tetragonal (P42/nmc) Hf0.5Zr0.5O2 with Ti on 3.12% of the cation sites (stress-free, one quasi-random Zr16Hf15TiO64 cell) was studied in r²SCAN+rVV10 (remark: not checked against measurements), where its pseudocubic short-axis length equals 5.059 Å, its pseudocubic lattice parameter b_pc, with a_pc ≤ b_pc ≤ c_pc equals 5.061 Å and its largest pseudocubic lattice parameter equals 5.188 Å.
Within r²SCAN-D4//ωB97X-D3(BJ), the gas-phase dissociative ionization e⁻ + PCl2(OtBu) → PCl(OtBu)⁺ + Cl + 2 e⁻ (remark: not checked against measurements) is found to have an E_th (thermochemical, 0 K) of 10.57 eV.
Within rev-vdW-DF2, CH2NC(CH3)NC adsorbed on Ni-terminated δ-Ni2Si(100) (axes b < a < c) (remark: this method missed its lab check) is found to have a formation energy taking CH4(g), NH3(g) and H2(g) as reference states of 5.55 eV.
phosphorus substituted on the Al sublattice at the symmetric (101)[010] tilt grain boundary in θ-CuAl2 (solute concentration per unit boundary area: 1.08 nm⁻²) was studied in GGA-PBEsol (remark: not checked against measurements; a lower structure of the clean boundary exists), where its E_seg at the most stable site vs. the same site type in bulk CuAl2 (negative if bound) equals -0.21 eV.
Within ωB97M-V//ωB97X-D3(BJ), gaseous Ge(SiH3) (name: (silyl)germanium) is found to have an energy change on structural relaxation of the cation after vertical ionization of -0.12 eV and an energy of the optimised anion relative to the vertically formed anion of -0.12 eV.
Within r²SCAN ΔSCF on r²SCAN+rVV10 geometries, an O atom (in C6H15HfO3; bonded to H and Hf; accepting an H bond from O) of the adsorbed product of the step O-Hf(OiPr)3* + H2O → O-Hf(OH)(OiPr)2* + iPrOH (earlier: Hf(OiPr)4 monomer binds at O-H and loses OiPr as iPrOH) on α-cristobalite SiO2(101) slab with single (Q3) silanols at a coverage of 4.9 nm⁻² (adsorbed at an areal density of 0.61/nm²) (remark: not checked against measurements; the product may have lower forms) is found to have an O 1s chemical shift referenced to the oxygen atom bonded to 2 H in the free H2O molecule of -2.29 eV, an O 1s initial-state shift vs. O bound to 2 H in H2O(g) of 0.26 eV and a core-hole screening part of the O 1s CLS relative to O coordinated to 2 H in an isolated H2O molecule of -2.55 eV.
Within r²SCAN+rVV10 on rescaled rev-vdW-DF2 geometries, sulfur incorporated at one Si lattice site 2.7 Å beneath the IrSi(011) surface (Si-terminated) (c > a > b cell setting) (remark: the same calculation in rev-vdW-DF2 missed its lab check on pure metals) is found to have an incorporation energy of S in place of Si (vs. gaseous H2S less H2 for S, crystalline Si for the removed atom) of 2.21 eV.
Within HSE06, rhodium (remark: not checked against measurements) is found to have a ρλ at constant λ of 3.58 ×10⁻¹⁶ Ω m².
Within B2GP-PLYP-D3(BJ)//ωB97X-D3(BJ), gaseous AlH2(NEt2) (name: (diethylamido)dihydridoaluminium) is found to have a vertical IE of 8.36 eV.
The initial uptake of (cyclopentadienyl)trimethoxohafnium with no inhibitor on bare Cu(111) versus β-Si3N4(0001) with 6.0 OH and 6.0 NH per nm² (10 Pa precursor partial pressure) was studied in transition-state theory on rev-vdW-DF2//r²SCAN+rVV10 (no better than guessing on published processes) (remark: this method missed its lab check on sticking probabilities; first steps on ideal surfaces, not a film's selectivity; the limits are for a further step that takes 1 s or no time; the slab has a lower form; this approach missed its lab check on selectivity), where its lower-bound estimate of the decadic logarithm of the uptake-rate ratio of Cu(111) to hydroxylated Si3N4 at 150 °C equals -7.4, its lower-bound estimate of the decadic logarithm of the uptake-rate ratio of Cu(111) to hydroxylated Si3N4 at 250 °C equals -8.1, its lower-bound estimate of the decadic logarithm of the uptake-rate ratio of Cu(111) to hydroxylated Si3N4 at 350 °C equals -8.3, its upper limit of log10(uptake rate on Cu(111) / uptake rate on hydroxylated Si3N4) at 150 °C equals -6.2, its upper limit of log10(uptake rate on Cu(111) / uptake rate on hydroxylated Si3N4) at 250 °C equals -5.0 and its upper limit of log10(uptake rate on Cu(111) / uptake rate on hydroxylated Si3N4) at 350 °C equals -4.1.
Within PBE0-D3(BJ)//ωB97X-D3(BJ), the gas-phase dissociative ionization e⁻ + GeCl3(StBu) → GeCl2(StBu)⁺ + Cl + 2 e⁻ (remark: not checked against measurements) is found to have an E_th (thermochemical, 0 K) of 11.06 eV.
A substitutional Ti impurity in germanium (total spin moment of 0 μB in the 0 charge state and 1 μB in the -1 charge state) was studied in DD-r²SCAN (remark: such values missed their lab check), where its Franck–Condon relaxation energy in charge state 0 after a vertical transition from charge state -1 equals 0.03 eV, its Huang–Rhys factor for lattice relaxation after the charge-state change -1 → 0, evaluated in charge state 0 equals 1.9, its effective phonon energy at charge 0, 0/-1 configuration coordinate equals 16 meV, its Franck–Condon relaxation energy in charge state -1 after a vertical transition from charge state 0 equals 0.03 eV, its Huang–Rhys factor for lattice relaxation after the charge-state change 0 → -1, evaluated in charge state -1 equals 1.9 and its effective phonon energy at charge -1, 0/-1 configuration coordinate equals 16 meV.
A Zn atom (bonded to 3 O and 1 H; to 4 O without the defect; 1.78 Å from the defect) at an O vacancy holding one H (charge -1; as H on metal; the missing O was bonded to 2 In and 1 Zn; nearest metals In at 1.6 Å, In at 1.8 Å, Zn at 2.3 Å, In at 3.2 Å and In at 3.3 Å) in amorphous In-Zn oxide (In:Zn = 1:1) was studied in HSE06 on r²SCAN geometries (remark: such values missed their lab check; a learned potential made the glass; the structure isn't a minimum in HSE06; it may ionize in a larger cell; metals trap two of the electrons, and in HSE06 such forms are almost never as stable as charge +1), where its ⁶⁷Zn quadrupolar coupling constant C_Q equals 30.6 MHz.
the aqueous conversion of [In(CH2N5)(CH3N5)(OH)(H2O)3]⁺ (octahedral, singlet, ligand bound by 2 ring N, protonated at ring N) to [In(CH3N5)2(OH)2(H2O)]⁺ (trigonal bipyramidal, singlet, ligand bound by 2 ring N, protonated at ring N ×2) (balanced by liquid water; ligand, in any protonation state: 5-aminotetrazolate) was studied in r²SCAN-D4/SMD//B3LYP-D4 with no outer waters (remark: not checked against measurements), where its change in standard Gibbs free energy at 25 °C equals 9.3 kJ mol⁻¹.
Within rev-vdW-DF2, an antiparallel bilayer of Bi2Se3 on InSe in AbbA BaCbA stacking (site order bottom to top, uppercase = anion, coherently strained layers) (remark: not checked against measurements; sensitive to the choice of valence shells) is found to have an interlayer distance between facing atomic planes of 2.981 Å.
Within PBEsol ΔSCF on r²SCAN+rVV10 geometries, an Al atom (in C2H6Al; bonded to 2 C, and to Ge of the surface) of reacted AlMe3 (split into C2H6Al (on Ge) and CH3 (on Si)) on H:Si0.5Ge0.5(100)-(2×1) with both atoms of every dimer singly H-terminated (adsorbed at an areal density of 0.82/nm²) (remark: not checked against measurements; one random arrangement of the alloy; other products may be lower) is found to have a XPS chemical shift of Al 2p3/2 with respect to Al bound to 3 C in gaseous trimethylaluminium of -1.74 eV.